At the DFT (PBEsol) level, LiZnNbO4 in P4122 (+0.8% uniaxial strain along [001]) shows an average Poisson strain of -0.275 %. At the DFT-LDA level, AlBN2 in Pmm2 (at 1 GPa) (remark: doubtful) shows a mh* (harmonic average over directions) of 2.105 m_e.